monoclinic HfSc₂Rb₂Te₆ in No. 12 was studied in r2SCAN+rVV10, where its Sc quadrupolar coupling magnitude equals 3.64 MHz, its max. NQR freq. (Sc) equals 0.778 MHz, its principal EFG component Vzz at the Hf site equals -3.56 ×10²¹ V/m², its asymmetry parameter of the electric field gradient at Hf equals 0.38, its Hf quadrupolar coupling magnitude equals 290 MHz and its max. NQR freq. (Hf) equals 61.3 MHz.
Within r2SCAN+rVV10, tetragonal BiInZr in No. 129 is found to have an In quadrupolar coupling magnitude of 132 MHz, a max. NQR freq. (In) of 22.0 MHz, a principal EFG component Vzz at the Bi site of 15.0 ×10²¹ V/m², an asymmetry parameter of the electric field gradient at Bi of 0.00, a Bi quadrupolar coupling magnitude of 153 MHz and a max. NQR freq. (Bi) of 25.6 MHz.